{"compound": "tetragonal RuCr₄Ta₅", "space_group": "P4/mmm", "method": "r2SCAN", "resistivity times mean free path along worst axis [×10⁻¹⁶ Ω m²]": 25.0}